DFT results

Formula, Case, Method, Remark, ¹⁷O C_Q [MHz], Asymmetry parameter η of the electric field gradient tensor
amorphous InGaZnO4 (cooled at 270 K/ps), "O atom (bonded to 1 In and 2 Ga; 2.87 Å from the defect) at an O vacancy holding one H (charge +1; as H on metal; the missing O was bonded to 2 In and 1 Ga; nearest metals Ga at 1.5 Å, In at 2.2 Å, In at 2.7 Å, Ga at 3.5 Å and Ga at 3.6 Å)", r²SCAN, such values missed their lab check; a learned potential made the glass, 5.67, 0.56